First-principles data

- pristine molybdenum (110) substrate, C atom (in C10H14CuO4; bonded to O and 2 C, and to 2 Mo of the surface) of the adsorbed product of the step Cu(acac)2 → Cu(acac)* + acac*, adsorbed at an areal density of 0.89/nm²: PBEsol ΔSCF on r2SCAN+rVV10 geometries (remark: its lab check passed, but had no case like this; the product may have lower forms) C 1s XPS peak position on a Fermi-referenced binding-energy scale calibrated with one measured line 285.71 eV
- monoclinic HfO2(001) between Ti3AlC(001) electrodes, C atom (bonded to 6 Ti at 2.02 to 2.15 Å; 2.0 Å into the electrode from the electrode's outer plane) in a stack: LAK ΔSCF on r2SCAN geometries (remark: atoms' shifts narrowly missed their lab check; one small model of the interface; the stack's own moments are left out) Fermi-level-referenced C 1s binding energy (calibrated with one measured line) 282.02 eV, ΔE_B(C 1s) relative to the mean line inside the electrode 0.02 eV
- O-precovered Ru(0001) (0.25 ML, hcp sites, 2×2), C atom (bonded to 3 H and C) of intact adsorbed BuNH2, adsorbed at an areal density of 0.99/nm²: PBEsol ΔSCF on r2SCAN+rVV10 geometries (remark: its lab check passed, but had no case like this; the hole is probably overscreened in this small cell) C 1s XPS peak position on a Fermi-referenced binding-energy scale calibrated with one measured line 284.55 eV
- H-capped Si(111) with H bonded 1:1 to the top-layer Si atoms, C atom (in C2H5O2; bonded to 3 H and C) of reacted acetic acid (turned into C2H5O2 (with H from the slab, on Si)), adsorbed at an areal density of 0.87/nm²: PBEsol ΔSCF on r2SCAN+rVV10 geometries (remark: other products may be lower) E_B(C 1s) (adsorbate-free surface E_vac = 0, calibrated to one experimental line) 290.03 eV
- hydroxylated m-HfO₂(1̄11) surface with terminal OH, bridging OH and H₂O coverages of 2.3, 2.3 and 2.3 nm⁻², C atom (in CHO2; bonded to H and 2 O) of reacted HCOOH (split into CHO2 (on Hf) and H (on O)), adsorbed at an areal density of 0.76/nm²: HSE06 ΔSCF on r2SCAN+rVV10 geometries (remark: its lab check passed, but had no case like this; other products may be lower; less sure, as electrons probably drifted into a level that the hole pulls down) E_B(C 1s) (adsorbate-free surface E_vac = 0, calibrated to one experimental line) 293.81 eV
- α-cristobalite SiO₂(101) with 4.9 Q³ silanols/nm², C atom (in C10H25HfN2O; bonded to 3 H and N; C-N 1.44 Å) of the adsorbed product of the step O-Hf(NEtMe)3* + tBuOH → O-Hf(NEtMe)2(OtBu)* + HNEtMe (earlier: Hf(NEtMe)4 binds at O-H and loses NEtMe as HNEtMe), adsorbed at an areal density of 0.61/nm²: r2SCAN ΔSCF on r2SCAN+rVV10 geometries (remark: its lab check passed, but had no case like this; the product may have lower forms) E_B(C 1s) (adsorbate-free surface E_vac = 0, calibrated to one experimental line) 290.61 eV
- hydroxylated m-ZrO₂(1̄11) at a bridging OH coverage of 4.5 nm⁻², C atom (in C4H9S; bonded to 2 H and 2 C; one of 2 alike) of reacted BuSH (split into C4H9S (on Zr) and H (on O)), adsorbed at an areal density of 0.75/nm²: HSE06 ΔSCF on r2SCAN+rVV10 geometries (remark: its lab check passed, but had no case like this; other products may be lower) E_B(C 1s) (adsorbate-free surface E_vac = 0, calibrated to one experimental line) 289.17 eV
- amorphous InGaZnO4 with 6.9 OH per nm², C atom (in C6H17N2OZr; bonded to 2 H, N and C; one of 2 alike) of the adsorbed product of the step O-Zr(NEtMe)3* + H2O → O-Zr(NEtMe)2(OH)* + HNEtMe (earlier: Zr(NEtMe)4 binds at O-H and loses NEtMe as HNEtMe), coverage 0.86 per nm²: PBEsol ΔSCF on r2SCAN+rVV10 geometries (remark: its lab check passed, but had no case like this; one small patch, and a learned potential made the glass; the surface is metastable, as it has a lower form; the product may have lower forms) E_B(C 1s) (adsorbate-free surface E_vac = 0, calibrated to one experimental line) 290.51 eV
- clean α-Al₂O₃(0001), C atom (bonded to H and 2 C; C-C 1.40 to 1.41 Å; one of 2 alike) of intact adsorbed ZrCp(NMe2)3, adsorbed at an areal density of 0.73/nm²: PBEsol ΔSCF on r2SCAN+rVV10 geometries (remark: its lab check passed, but had no case like this; partly dissociated, with a bond stretched by over 18%; at best metastable, as a reacted form is lower) E_B(C 1s) (adsorbate-free surface E_vac = 0, calibrated to one experimental line) 289.50 eV
- gaseous 1-methylcyclopentadiene (MeCpH), C atom (bonded to H and 2 C; C-C 1.35 to 1.46 Å; the lower in binding energy of 2 such), isolated molecule: PBEsol ΔSCF on r2SCAN+rVV10 geometries C 1s binding energy (referenced to the vacuum level, calibrated to one measured line) 290.00 eV, shift in C 1s core ionisation energy relative to carbon attached to 4 H in CH₄ gas -0.84 eV
- bare RuAl(110) surface, C atom (bonded to 3 H and N; one of 6 alike) of intact adsorbed Al(NMe2)3, adsorbed at an areal density of 1.00/nm²: RPBE ΔSCF on r2SCAN+rVV10 geometries (remark: its lab check passed, but had no case like this) C 1s XPS peak position on a Fermi-referenced binding-energy scale calibrated with one measured line 285.46 eV
- gaseous tris(acetylacetonato)indium (In(acac)3), C atom (bonded to 3 H and C; one of 6 alike), isolated-molecule calculation: RPBE ΔSCF on r2SCAN+rVV10 geometries (remark: its lab check passed, but lacked some of these elements) C 1s binding energy (referenced to the vacuum level, calibrated to one measured line) 290.37 eV, shift in C 1s core ionisation energy relative to carbon attached to 4 H in CH₄ gas -0.47 eV
- clean CoSi₂(111) surface with Si–Co–Si trilayer termination, C atom (bonded to 2 H and O, and to Si of the surface) of intact adsorbed HCHO, adsorbed at an areal density of 0.91/nm²: RPBE ΔSCF on r2SCAN+rVV10 geometries (remark: its lab check passed, but had no case like this) C 1s XPS peak position on a Fermi-referenced binding-energy scale calibrated with one measured line 285.02 eV
- bare NiAl(110) surface, C atom (bonded to 3 H and N; one of 4 alike) of intact adsorbed SiMe2(NMe2)2, adsorbed at an areal density of 1.08/nm²: r2SCAN ΔSCF on r2SCAN+rVV10 geometries (remark: its lab check passed, but had no case like this; the hole is probably overscreened in this small cell) C 1s XPS peak position on a Fermi-referenced binding-energy scale calibrated with one measured line 286.14 eV
- amorphous Si3N4 with 4.3 NH2 and 4.3 NH per nm², C atom (in C6O6W; bonded to O and W; 4.3 Å above the adsorbate-free surface's top heavy atom) of reacted W(CO)6 (inserted into a surface Si-N bond), coverage 0.86 per nm²: r2SCAN ΔSCF on r2SCAN+rVV10 geometries (remark: its lab check passed, but had no case like this; one small patch, and a learned potential made the glass; the surface is metastable, as it has a lower form; other products may be lower) E_B(C 1s) (adsorbate-free surface E_vac = 0, calibrated to one experimental line) 289.99 eV
- pristine iridium (111) substrate, C atom (bonded to 3 H and C) of intact adsorbed acetic acid, adsorbed at an areal density of 0.98/nm²: r2SCAN ΔSCF on r2SCAN+rVV10 geometries (remark: the hole is probably overscreened in this small cell; a charge-transfer final state, so the main line may lie higher) C 1s XPS peak position on a Fermi-referenced binding-energy scale calibrated with one measured line 285.71 eV
- gaseous methanethiol (MeSH), C atom (bonded to 3 H and S), isolated-molecule calculation: r2SCAN ΔSCF on r2SCAN+rVV10 geometries C 1s binding energy (referenced to the vacuum level, calibrated to one measured line) 291.60 eV, shift in C 1s core ionisation energy relative to carbon attached to 4 H in CH₄ gas 0.76 eV, initial-state part of BE(C 1s) − BE(1s of C bonded to 4 H in CH₄ gas) 1.39 eV, final-state component ΔE_final of the C 1s shift from C bonded to 4 H in CH₄ gas -0.63 eV
- bare Cu(111), C atom (bonded to H, 2 C and Hf; one of 5 alike) of intact adsorbed HfCp(NMe2)3, coverage 0.67 per nm²: r2SCAN ΔSCF on r2SCAN+rVV10 geometries (remark: its lab check passed, but had no case like this; a charge-transfer final state, so the main line may lie higher) C 1s XPS peak position on a Fermi-referenced binding-energy scale calibrated with one measured line 285.37 eV
- hydroxylated β-Ga2O3(010), with 5.8 terminal OH and 5.8 bridging OH per nm², C atom (in C2H6Ga; bonded to 3 H and Ga; one of 2 alike) of the adsorbed product of the step O-H* + GaMe3 → O-GaMe2* + CH4, coverage 0.73 per nm²: PBEsol ΔSCF on r2SCAN+rVV10 geometries (remark: its lab check passed, but had no case like this; the product may have lower forms) E_B(C 1s) (adsorbate-free surface E_vac = 0, calibrated to one experimental line) 288.50 eV
- bare TiN(100) surface, C atom (in C5H9O2; bonded to 2 O and C) of reacted tBuCOOH (split into C5H9O2 (on Ti) and H (on Ti)), adsorbed at an areal density of 0.86/nm²: RPBE ΔSCF on r2SCAN+rVV10 geometries (remark: its lab check passed, but had no case like this; other products may be lower) C 1s XPS peak position on a Fermi-referenced binding-energy scale calibrated with one measured line 287.24 eV